Simulation summary

compound, system, theory, Re-O bond length (6 nearest O atoms) [angstrom], harmonic rhenium–oxygen stretch constant for the 6 closest oxygen atoms [eV/Å²]
MgO, "Re_Mg center, q = +2, spin state 2S = 3", DFT (r2SCAN), 2.05, 10.6